crystal  symmetry  case  method  remark  enthalpy difference with respect to the P42/nmc structure [meV atom⁻¹]
TiS2  Fm-3m  at 4 GPa  GFN1-xTB (tight binding)  doubtful  -0.150